Pca2_1 ZrO$_{2}$ (011) slab in vacuum (8 cation layers), polar axis [001], adsorbed species: OH⁻ (positive face) and H⁺ (negative face), 2 each per 38 Å²
functional: r²SCAN+rVV10
remark: not checked against measurements; sensitive to the arrangement of H; the k-mesh can miss a band edge
ionization energy (IE) of the surface toward which the polarization points: 5.84 eV
ionization potential of the negatively polarized surface: 5.28 eV
P+ surface electron affinity: 2.05 eV
electron affinity E$_{vac}$ − E$_{C}$ on the side with negative bound polarization charge: 1.49 eV
theoretical band gap (counting any surface states): 3.79 eV

a free-standing (001) film of 6 cation layers cut from antipolar orthorhombic (Pbca) HfO2, indexed on a 10.0 × 5.2 × 5.0 Å cell, with 2 × (O replaced by NH) on each face per 52 Å² cell
functional: r²SCAN+rVV10
remark: not checked against measurements; sensitive to the arrangement of H; the k-mesh can miss a band edge
energy from the valence band maximum to the vacuum level (average of both surfaces): 6.04 eV
electron affinity averaged over both surfaces: 2.15 eV
theoretical band gap (counting any surface states): 3.89 eV

nonpolar o-phase (Pbcn) Hf$_{0.5}$Zr$_{0.5}$O$_{2}$ (100) film with 8 layers of metal ions and vacuum on both sides, indices in the a, b, c = 4.9, 5.7, 5.2 Å setting, Hf/Zr alternating plane by plane, adsorbate-free
functional: HSE06 on r²SCAN+rVV10 geometries
remark: not checked against measurements; the k-mesh can miss a band edge
energy from the valence band maximum to the vacuum level (average of both surfaces): 8.33 eV
electron affinity averaged over both surfaces: 2.75 eV
theoretical band gap (counting any surface states): 5.59 eV

freestanding (01$\bar{1}$2)-oriented α-Al$_{2}$O$_{3}$ (corundum structure, R$\bar{3}$c) film 8 cation layers thick, Miller indices referred to a 4.8 × 4.8 × 13.0 Å cell, 1 HF adsorbed per 24 Å² surface cell on each side
functional: one-shot HSE06 on r²SCAN+rVV10 orbitals and geometries
remark: this method missed its lab check; sensitive to the arrangement of H; the k-mesh can miss a band edge
E$_{vac}$ − E$_{VBM}$(bulk) averaged over both surfaces: 9.51 eV